First-principles data

hydroxylated α-Al2O3(0001), with 15.3 bridging OH per nm², C atom (in C7H9Ru; bonded to H, 2 C and Ru; one of 4 alike) of the adsorbed product of the step O-H* + Ru(EtCp)2 → O-Ru(EtCp)* + EtCpH, coverage 0.73 per nm² by PBEsol ΔSCF on r²SCAN+rVV10 geometries (remark: not checked against measurements; the product may have lower forms) => core-level C 1s binding-energy shift (relative to C bonded to H, 2 C and Ru in gaseous Ru(EtCp)2, 1.43, 1.43 and 2.18 Å from its heavy neighbours) -1.39 eV
bare, unpassivated NiSi(010) (space group No. 62, Pnma setting, b shortest), C atom (bonded to 2 F and C, and to Si of the surface; one of 2 alike) of intact adsorbed hexafluorobutadiene, 0.89 nm⁻² coverage by r²SCAN ΔSCF on r²SCAN+rVV10 geometries (remark: not checked against measurements; the thin slab distorts; the surface is metastable, as it has a lower form; at best metastable, as a reacted form is lower) => C 1s core-electron binding energy shift (ΔCEBE) from C attached to 2 F and another C in an isolated C4F6 molecule, with the adsorbate-free slab's work function added -3.05 eV, initial-state component of the C 1s binding-energy shift with respect to C bonded to 2 F and another C in the free C4F6 molecule (vacuum-referenced by adding the adsorbate-free surface's work function) -0.70 eV, screening contribution to the C 1s binding energy shift with respect to C bound to 2 F and C in gaseous C4F6 (adsorbate-free surface work function added) -2.35 eV
clean Mo(110), C atom (bonded to H, O and 2 C) of intact adsorbed AlMe2(OiPr), 0.89 nm⁻² coverage by RPBE ΔSCF on r²SCAN+rVV10 geometries (remark: not checked against measurements; at best metastable, as a reacted form is lower) => core-level C 1s binding-energy shift (relative to C bonded to H, O and 2 C in gaseous AlMe2(OiPr), after adding the adsorbate-free surface's work function) -1.08 eV
clean W(110), C atom (in C2H5S; bonded to 2 H, C and S) of the adsorbed product of the step EtSH → SEt* + H* (EtSH dissociates at a bond to H), 0.88 nm⁻² coverage by RPBE ΔSCF on r²SCAN+rVV10 geometries (remark: not checked against measurements; the product may have lower forms) => core-level C 1s binding-energy shift (relative to C bonded to 2 H, C and S in gaseous EtSH, after adding the adsorbate-free surface's work function) -1.87 eV